r2SCAN+rVV10 predicts that I4/mcm Ta2Ni(211) on R-3m KPrO2(10-14) has a shortest distance across of 1.94 Å and an interface dipole of 3.57 eV.